Simulation summary

formula & symmetry & functional & net magnetic moment μ [μ_B/atom] \\
\hline
K$_2$SnSb$_2$ & Ibam & r²SCAN+rVV10 & 0.00 \\
MgIn$_2$Ga$_2$O$_7$ & P6$_3$mc & r2SCAN & 0.00 \\
TaNbC$_2$ & P4/mmm & r2SCAN & 0.00 \\
Mg$_3$ZnO$_4$ & Pm$\bar{3}$m & r2SCAN & 0.00 \\
BeAsP & Pna2$_1$ & HSE06 & 0.00 \\
manganese tungstate & P2/c & HSE06 & 0.00 \\
ThZrRu$_2$ & Fm$\bar{3}$m & PBEsol & 0.00 \\
CsPbSb & P3m1 & r²SCAN+rVV10 & 0.00 \\